Simulation summary

According to r2SCAN, InAl4P4As in R3m (+2% uniaxial strain along [1-100], other dimensions held) has a lowest optical phonon at the zone centre (negative if imaginary) of 52.26 cm⁻¹, a mean electronic relative permittivity of 7.929 and a long-wavelength refractive index (mean over directions) of 2.816.

According to AM05, MoCuZn in P4mm has a volume of 13.4 Å³/atom.

According to PET-OMAD-S (machine-learned potential), TiRuTe in F-43m has a bulk modulus of 124 GPa.

At the HSE06 level, Mg2HgCd3S3Te3 in P31m shows a computed band gap of 1.20 eV.

According to RPA@r2SCAN, PbAu2ZnGa in P3m1 (remark: doubtful: it includes the strain energy of another functional's geometry) has a formation energy of -0.05 eV/atom.

According to rVV10, BiPSe2I2 in Pm has a volume of 33.1 Å³/atom.

According to r2SCAN, ordered Ba0.5Ca0.5NiSi in P4mm has a density of states within about 0.2 eV of the Fermi level of 0.646 states/eV per atom, a shear modulus (Hill average) of 21.83 GPa, a Young's modulus (Hill average) of 52.23 GPa, an elastic constant C11 of 105.0 GPa, an elastic constant C12 of 0.50 GPa and an elastic constant C13 of 16.36 GPa.

According to HISS+SOC, BaFe2PAs in Fmm2 has a computed band gap of 0.00 eV.